DFT results

Pb4MgSe2Te3 (space group R3m) by HISS => conduction-band effective mass 0.22 m_e
orthorhombic Cd1 Se1 Te3 Zn3 (space group #38) by DFT (PBEsol) => conduction-band effective mass 0.08 m_e
B4NPAs2 (space group Pm) by r2SCAN meta-GGA => conduction-band effective mass 0.48 m_e
Hf3S4Se2 (space group Cm) by TASK (remark: doubtful) => conduction-band effective mass 0.62 m_e
tetragonal In2 O1 Te2 (space group #109) by BEEF-vdW => conduction-band effective mass 0.13 m_e
tetragonal Be2 Li2 P1 Sb1 (space group #99) by PBEsol+D3 (remark: doubtful) => conduction-band effective mass 0.31 m_e
tetragonal Ca4 Se5 Zn1 (space group #119) by PBEsol+U => conduction-band effective mass 0.28 m_e
GaAl3As2Sb2 (space group Cm) by r2SCAN meta-GGA => conduction-band effective mass 0.13 m_e
tetragonal Ba1 Li2 Te2 (space group #139) by TM (remark: doubtful) => conduction-band effective mass 0.40 m_e
MgGa2Se4 (space group P-42m) by HSE06 hybrid DFT => conduction-band effective mass 0.18 m_e
tetragonal Al3 As2 Cu1 S2 (space group #115) by r2SCAN meta-GGA (remark: doubtful) => conduction-band effective mass 0.25 m_e
hexagonal Mg4 O3 Te1 (space group #186) by mBJ => conduction-band effective mass 0.34 m_e
orthorhombic Hg1 Mg3 S4 (space group #65) by r²SCAN-L => conduction-band effective mass 0.28 m_e
monoclinic Al2 Na2 S1 Se2 Te1 (space group #5) by HSE06 hybrid DFT => conduction-band effective mass 0.24 m_e
monoclinic Cl1 La1 O3 S1 (space group #11) by DFT (PBEsol) (remark: doubtful) => conduction-band effective mass 7.16 m_e
Cs2B2ZrO6 (space group R-3m) by mBJ (remark: doubtful) => conduction-band effective mass 1.74 m_e